Computed values

When an O atom (bonded to 1 In and 2 Ga; 3.75 Å from the defect) at interstitial H (charge -1; as H on metal; nearest metals In at 1.9 Å, In at 2.0 Å, In at 3.6 Å, In at 3.7 Å and In at 3.7 Å) in reduced-density amorphous InGaZnO4 (ρ = 5.53 g cm⁻³) is calculated with r2SCAN (remark: not checked against measurements; a learned potential made the glass; usually not the lowest form at this charge; without the cell's charged background, about 0.2 eV higher per unit of positive charge; with the core hole its sign may differ), the O 1s binding energy shift in the initial-state approximation, relative to the O mean in the pristine film is 0.20 eV and the change in the atom's initial-state O 1s binding energy on introducing the defect is 0.03 eV.